formula	space group	theory	minimum nearest-neighbour distance for O [Å]
oxygen difluoride	#62	r2SCAN+D3(BJ)	1.416